crystal; space group; system; functional; IP [eV]
AsSe2; C2/m, monoclinic; nanosheet, number of layers: 5; rVV10; 5.19
S4TeZr; P2/m, monoclinic; nanosheet, 1L; LDA; 6.17